Calculated properties

Cd₂VO₃(PO₄) [Cm]
functional: B3LYP
computed band gap: 4.72 eV

CsNaS₃ [Cmc2₁]
functional: r2SCAN+rVV10
density: 2.73 g cm⁻³
energy of cohesion: 3.06 eV per atom

KSnP [P6₃mc]
functional: DFT-PBE
computed band gap: 0.78 eV

KMn₃O₆ [P2/m]
functional: r2SCAN+U
remark: the magnetic order is undecided
largest atom-resolved magnetic moment: 3.32 Bohr magnetons
magnetic polarization J: 0.09 T
min(E_non-FM) − E_FM: -9 meV per magnetic atom

CsLaSe₂ [R3̄m]
functional: r2SCAN+rVV10
density: 4.99 g cm⁻³
energy relative to the most stable decomposition products: -126 meV/atom
energy of cohesion: 4.70 eV per atom

Sc₂RhAgBi₂ [P4̄m2]
functional: r2SCAN+rVV10
net spin moment: 0.00 μB/atom

CsSc(SH)₄ [I4̄]
functional: r2SCAN+rVV10
density: 2.49 g cm⁻³
energy relative to the most stable decomposition products: 86 meV/atom
energy of cohesion: 3.51 eV per atom

Cs₂SeCl₆ [Fm3̄m]
functional: DFT-PBE
heat of formation: -1.22 eV per atom

Fr₄Sb₂S₅ [P1]
functional: r2SCAN+rVV10
volume: 37.7 Å³ per atom

Zr₂SnO₂Se₄ [P3̄m1]
functional: r2SCAN+rVV10
density: 5.72 g cm⁻³
energy relative to the most stable decomposition products: 49 meV/atom
energy of cohesion: 5.44 eV per atom

K₂Ti₃F₁₁ [Pmm2]
functional: r2SCAN+U
largest atom-resolved magnetic moment: 0.71 Bohr magnetons
magnetic polarization J: 0.00 T
min(E_non-FM) − E_FM: -14.6 meV per magnetic atom

LaRu2Si2N [I4/mmm]
functional: DFT-r2SCAN
density: 7.10 g cm⁻³
energy relative to the most stable decomposition products: 5 meV/atom
energy of cohesion: 6.14 eV per atom
total density of states (TDOS) at E_F: 0.22 per eV per atom

K₂ZnO₂ [I4/mmm]
functional: DFT-PBE
volume: 21.1 Å³ per atom

U₃O₈(OH)₂ [P1̄]
functional: DFT-r2SCAN
net spin moment: 0.00 μB/atom

Te₆Br₂Cl₂ [P1̄]
functional: r2SCAN+rVV10
net spin moment: 0.00 μB/atom

NiCoMnF₆ [Cmmm]
functional: r2SCAN+U
computed E_g (direct): 3.44 eV